Calculated properties

According to ωB97M(2)//PBE0-D3(BJ), the gas-phase reaction CdI → Cd + I has a bond dissociation enthalpy at 298 K of 99.2 kJ/mol.